Simulation summary

When Sb4O5Cl2 [P21/c] is calculated with r²SCAN+rVV10, the Pugh ratio (K/G) is 2.07, the speed of longitudinal sound waves is 3.55 km s⁻¹, the shear wave velocity is 1.92 km s⁻¹, the mean acoustic wave velocity is 2.15 km s⁻¹, the Debye temperature is 238 K and the κ_L,min is 0.57 W/mK. When Co3Ga2 [P4/mmm] is calculated with r2SCAN meta-GGA, the volume scaling exponent of the magnetic moment is 1.43 and the K is 180 GPa. When BaRuVO6 [P312] is calculated with r2SCAN meta-GGA, the magnetic moment per atom is 0.00 Bohr magnetons per atom. When Sc2Hf2Sn2N [I4/mmm] is calculated with r2SCAN meta-GGA, the absorptive part of the interband relative permittivity at 3 eV is 12 and the absorptive part of the interband relative permittivity at 5 eV is 8.9. We ran r2SCAN meta-GGA on LaCe2Rh2Pd2Si4 [Immm] and found that its main component V_zz of the EFG tensor at La is 4.13 ×10²¹ V/m², its La-site field-gradient asymmetry parameter is 0.30, its absolute value of the nuclear quadrupole coupling constant of lanthanum is 20.6 MHz, its max. NQR freq. (La) is 4.37 MHz, its main component V_zz of the EFG tensor at Rh is -1.34 ×10²¹ V/m² and its Rh-site field-gradient asymmetry parameter is 0.19. When SnIrTe [P21/c] is calculated with r²SCAN shifted to the HSE06 gap, the b-axis refractive index at 589 nm is 4.53, the refractive index at 589 nm in a direction 12° from the a axis is 4.57 and the n (λ = 589 nm, E at 37° to c) is 5.03. When Zr2CoRu5B2 [P4/mbm] is calculated with r2SCAN meta-GGA, the ω_p is 3.05 eV, the RMS Fermi velocity is 3.46 ×10⁵ m/s, the electrical resistivity times electron MFP is 19.5 ×10⁻¹⁶ Ω m², the min. plasma freq. is 2.69 eV, the largest intraband plasma frequency is 3.67 eV and the ρ_0λ along the best axis is 13.3 ×10⁻¹⁶ Ω m². When NiMn2Te2 [Ibam] is calculated with r²SCAN+rVV10, the m*_h,∥c is 0.39 mₑ, the a-axis hole mass m_h,a is 0.40 mₑ and the hole eff. mass (b direction) is 1.2 mₑ. We ran r2SCAN meta-GGA on La2Pt4ZnGa3 [P-4m2] and found that its ω_p is 3.91 eV, its RMS Fermi velocity is 3.74 ×10⁵ m/s, its electrical resistivity times electron MFP is 13.5 ×10⁻¹⁶ Ω m², its min. plasma freq. is 2.76 eV, its largest intraband plasma frequency is 4.37 eV and its ρ_0λ along the best axis is 10.8 ×10⁻¹⁶ Ω m². We ran r2SCAN meta-GGA on Zr5ZnSb9 [P4/n] and found that its formation enthalpy is -0.62 eV per atom. When Rb2KNaBr4 [P2/m] is calculated with HSE06 hybrid DFT, the calculated bandgap is 5.41 eV. We ran r2SCAN meta-GGA on CaNiAuSi2 [I-4m2] and found that its ρ × λ (worst axis) is 12.1 ×10⁻¹⁶ Ω m². We ran r2SCAN meta-GGA on Fe7Al4Ge6 [Im-3m] and found that its shear modulus is 74.6 GPa, its Young's modulus of elasticity is 190 GPa, its Poisson's ratio is 0.27, its crystal density is 6.80 g/cm3, its K is 137 GPa and its universal anisotropy factor A_U is 0.01. We ran r2SCAN meta-GGA on CsTlF2 [C2/m] and found that its main component V_zz of the EFG tensor at Cs is 4.37 ×10²¹ V/m², its Cs-site field-gradient asymmetry parameter is 0.36, its absolute value of the nuclear quadrupole coupling constant of cesium is 0.363 MHz, its max. NQR freq. (Cs) is 0.077 MHz, its main component V_zz of the EFG tensor at Tl is -20.1 ×10²¹ V/m² and its Tl-site field-gradient asymmetry parameter is 0.38. When VSb3Se8 [R-3m] is calculated with r²SCAN+rVV10, the magnetic moment per atom is 0.16 Bohr magnetons per atom. When Rb5Ce2Br12 [C2/m] is calculated with r²SCAN+U, the nearest-neighbour Ce–Br distance is 2.90 Å and the nearest-neighbour Rb–Br distance is 3.33 Å. We ran r2SCAN meta-GGA on Cs2RbPuO5 [Immm] and found that its ΔE_hull is 0.0 meV/atom, its cohesive energy per atom is 4.42 eV per atom, its crystal density is 5.85 g/cm3 and its formation energy with SOC is -2.307 eV per atom. We ran r2SCAN meta-GGA on ScFeC [C2/m] and found that its mean Bader charge on scandium atoms is 1.56 e, its mean Bader charge on iron atoms is 0.03 e and its mean Bader charge on carbon atoms is -1.60 e. We ran r²SCAN+U on NiCr7O12 [R3c] and found that its nearest-neighbour Cr–O distance is 1.94 Å and its nearest-neighbour Ni–O distance is 1.99 Å. When SrRuGe3 [P63/mmc] is calculated with r2SCAN meta-GGA, the solar absorptance at zero transmittance is 51 %, the fraction of daylight transmitted by a 10-nm-thick film is 17 %, the spectral width of the indefinite-permittivity range is 0.00 eV and the mean ε2 over 800–2500 nm (interband only, no Drude term) is 12. When Y-211 (BaY2CuO5) is calculated with HSE06 hybrid DFT, the calculated bandgap is 3.78 eV. When Pb2OsO5(OH) [Cm] is calculated with r²SCAN shifted to the HSE06 gap, the refractive index (589 nm, nearly ⊥ bc plane) is 1.51, the b-axis refractive index at 589 nm is 2.29 and the n (λ = 589 nm, E at 6° to c) is 2.44. When MnPd8Au2 [C2/m] is calculated with r2SCAN meta-GGA, the shortest Pd–Pd distance is 2.73 Å, the nearest-neighbour Mn–Pd distance is 2.74 Å and the nearest-neighbour Pd–Au distance is 2.79 Å. When YSe3 [C2] is calculated with r²SCAN+rVV10, the Pugh ratio (K/G) is 2.39, the speed of longitudinal sound waves is 3.30 km s⁻¹, the shear wave velocity is 1.71 km s⁻¹, the mean acoustic wave velocity is 1.92 km s⁻¹, the Debye temperature is 189 K and the κ_L,min is 0.41 W/mK.